{"formula": "V_O with added F near the a-SiO2/a-InGaZnO4 interface", "case": "1.6 Å deep in a-SiO2, measured from interface 1", "xc": "HSE06", "remark": "one site in one model; includes a wider rearrangement of the stack; not checked against measurements", "energy released on binding a free F atom, with the Fermi level at the valence-band maximum of amorphous InGaZnO4 [eV]": 3.00, "F binding energy with EF at midgap of a-InGaZnO4 (free-atom reference, positive = bound) [eV]": 4.31, "binding energy of F relative to a free F atom (positive if bound), Fermi level at the CBM of amorphous InGaZnO4 [eV]": 5.63}
{"formula": "V_O with added F near the a-Al2O3/a-InGaZnO4 interface", "case": "1.4 Å deep in a-Al2O3, measured from interface 2", "xc": "HISS", "remark": "one site in one model; a nearby site is lower; a lower state of another sort isn't counted; a lower structure may be missing; not checked against measurements", "energy released on binding a free F atom, with the Fermi level at the valence-band maximum of amorphous InGaZnO4 [eV]": 2.60, "F binding energy with EF at midgap of a-InGaZnO4 (free-atom reference, positive = bound) [eV]": 4.38, "binding energy of F relative to a free F atom (positive if bound), Fermi level at the CBM of amorphous InGaZnO4 [eV]": 6.15}